Simulation summary

| compound | space group | functional | birefringence | refractive index | experiment |
|---|---|---|---|---|---|
| PbIn2S4 | Pnma | r2SCAN, of the electrons alone, at long wavelengths | 0.016 | 3.024 | - |
| CsCuZnTiSe4 | Ama2 | HSEsol, of the electrons alone, at long wavelengths | 0.182 | 2.203 | - |
| Si17C18 | Cm | r2SCAN, of the electrons alone, at long wavelengths | 0.035 | 2.578 | - |
| SrGa2TiN4 | P3_121 | r2SCAN, of the electrons alone, at long wavelengths | 0.037 | 2.500 | - |
| Ga2V4O13 | C2/m | r2SCAN+U, of the electrons alone, at long wavelengths | 0.298 | 2.354 | - |
| Cs2Tl8Al10HfGe9O40 | P-4 | HSE06, of the electrons alone, at long wavelengths | 0.036 | 1.637 | - |
| HBO2 | Cc | r2SCAN, of the electrons alone, at long wavelengths | 0.079 | 1.655 | HBO2 (phase not stated): refractive index 1.62 (at 589 nm) |
| BaGa2O4 | P-31m | r2SCANh, of the electrons alone, at long wavelengths | 0.037 | 1.768 | - |